Computed values

Calculations on an In atom (neighbours O at 2.03, 2.07, 2.09, 2.25 and 2.34 Å; nearest metal Ga at 3.22 Å; 5.47 Å from the defect) at an O vacancy holding one H (charge 0; as H on metal; the missing O was bonded to 1 Ga and 2 Zn; nearest metals Ga at 1.7 Å, Zn at 2.1 Å, In at 2.6 Å, Zn at 3.0 Å and Zn at 3.4 Å) in InGaZnO₄ in the amorphous phase with DFT-r2SCAN (remark: not checked against measurements; a learned potential made the glass; this method's Ga and In couplings were 30 to 70% too small in two measured radicals; the isotropic part lacks core polarization; this form is never the stable one in HSE06) yield an isotropic ¹¹⁵In hyperfine coupling of 145 MHz, a principal ¹¹⁵In hyperfine value (smallest in size) of 142 MHz, a principal ¹¹⁵In hyperfine value (middle in size) of 142 MHz and a principal ¹¹⁵In hyperfine value (largest in size) of 150 MHz.